First-principles data

zinc titanium nitride (110) (I4̄2d) by r²SCAN => ionisation energy 4.56 eV
GeSi₂O₆ (P4₃2₁2) by HSE06 => theoretical direct band gap 6.71 eV
La3YSn4O14 (R-3m) by HSE06 => theoretical direct band gap 4.42 eV, bandgap calculated with spin–orbit coupling (SOC) 4.41 eV
BeAlF5 (C2/c) by r²SCAN => magnetization M 0.00 Bohr magnetons per atom
Sc₁₇CO₆N₁₀ (C2/m) by GGA-PBEsol => theoretical E_gap 0.00 eV
ZnAg₂SiTe₄ (I4̄2m), temperature: 600, bands: hse06, carriers: electrons, doping: 19 by strained cells' levels (r²SCAN, without spin-orbit coupling) => deformation potential constant E_1 for electrons 5.0 eV
Rh₆VO₂₄P₅ (C2) by HSE06 => theoretical E_gap 2.88 eV
Te5S (C2), (201) surface by r²SCAN+rVV10 => specific surface energy 0.29 J/m2
ZrTe2S (P21/m) by r²SCAN+D4 => b* 4, minimum plasma energy over polarizations 0.60 eV, middle principal plasma frequency normalised by the highest 0.75, planar-surface α_s 62 %, plasmonic figure of merit −ε′/ε″ at 633 nm 0.00, reflectance at 633 nm 42 %
thallium bismuth ditelluride (R3̄m) by r²SCAN+rVV10 => formation enthalpy -0.34 eV atom⁻¹
V₂F₅ (C2/c) by HSE06 => theoretical direct band gap 1.67 eV
SnAu₂ (P3̄m1) by r²SCAN+rVV10 => majority-minus-minority spin polarisation of the current 0.00 %, root-mean-square band velocity at E_F 13.69 10⁵ m/s, lowest plasma frequency ω_p along any direction 8.34 eV, ρλ product 9.2 10⁻¹⁶ Ω m², (ρλ)_min (best transport axis) 8.9 10⁻¹⁶ Ω m², product of bulk resistivity and mean free path along the least favourable axis 9.9 10⁻¹⁶ Ω m²